Computed values

Calculations on interstitial Y in diamond cubic Si (Fd-3m) (charge +1, spin 1, about C3v symmetry, nucleus: Si with 4 Si at 2.35 to 2.36 Å, 5.97 Å from the atom with the most spin, mean of 6 alike) with PBEsol on HSE06 geometries (remark: the ground state is unsure) yield a net unpaired spin inside the atomic Voronoi polyhedron of 0.009 electrons.